With HSE06 on r2SCAN geometries, we obtain for an O atom (bonded to 1 In, 1 Ga and 1 Zn; 2.42 Å from the defect) at interstitial H (charge +1; as a hydroxyl; nearest metals Ga at 2.4 Å, Zn at 2.5 Å, Zn at 2.7 Å, Zn at 2.8 Å and Ga at 3.0 Å) in non-crystalline InGaZnO4 (remark: such values missed their lab check; a learned potential made the glass) an electric quadrupole coupling constant C_Q of the O-17 nucleus of 5.49 MHz. With HSE06, we obtain for Sb on Si's site in alpha-quartz SiO2 (space group P3221) (charge 0, spin 1/2, about C1 symmetry, nucleus: Sb with 4 O at 1.90 to 1.99 Å, part of the defect and with the most spin) a CQ(¹²¹Sb) of -209 MHz, an asymmetry parameter of the electric-field-gradient (EFG) tensor of 0.87, a Voronoi spin population of the atom of 0.380 electrons, an integrated s spin density inside the atomic PAW sphere of 0.215 electrons, a PAW-sphere p spin population of the atom of 0.063 electrons and an atomic d spin population ρd (PAW sphere) of 0.023 electrons. Calculations on the etch step *RuO2 + *Cl → RuO2Cl(g) (the Ru is an adatom, and takes Cl from the terrace) on Ru(0001) with a terrace Cl density of 1.0 per nm² (1.01 nm^2 surface supercell) with r2SCAN+rVV10 (remark: a structure isn't fully relaxed) yield a r(Ru-Cl) at the TS, bond formed of 2.86 Å, a Ru-Cl interatomic distance at the saddle point, shorter of two bonds the reaction breaks of 2.84 Å, a Ru-Cl distance at the transition state, a bond that the reaction breaks, longer of two of 3.62 Å and a lower bound for the TS imaginary mode (magnitude) of 105 cm⁻¹.